Q: What does DFT (PBEsol) give for Pt3ZnSb2 [Cmcm, No. 63] (on the lattice of Pt3BiSb2)?
A: The density of states within about 0.4 eV of the Fermi level is 0.418 states/eV per atom.

Task: estimate the r2SCAN+D3(BJ) result for Nb2WMoSe8 [Pmm2] (+2.25% uniaxial strain along [100]).
Answer: density of states within about 0.4 eV of the Fermi level 0.398 states/eV per atom, energy relative to the unstrained cell 4.467 meV/atom and uniaxial stress, positive in tension 3.173 GPa